Simulation summary

Crystal & Symmetry & Case & Method & Result \\
\hline
Co$_4$ZrSrGe$_4$ & C2/m & +2.25% (010) biaxial strain & SevenNet-l3i5 (machine-learned potential) & energy relative to the unstrained structure 7.994 meV/atom; mean in-plane normal stress in the tension-positive convention 3.458 GPa \\
AlGaO$_3$ & R$\bar{3}$ & ε_[0001] = +2.4%, uniaxial & DFT-PBE & energy relative to the unstrained structure 5.282 meV/atom; uniaxial stress σ (positive in tension) 7.863 GPa \\
MoSe2 & - & sheet, -1% biaxial strain in its plane & DFT-PBEsol & energy relative to the unstrained structure 3.038 meV/atom; average in-plane stress (tensile positive) -1.507 N/m \\
Al$_7$Ni$_5$Co$_2$ & P2/m & (010) in-plane biaxial strain of +2.4%, no out-of-plane cell relaxation & MACE-MPA-0 (machine-learned potential) & energy relative to the unstrained structure 14.80 meV/atom; mean in-plane normal stress in the tension-positive convention 7.768 GPa \\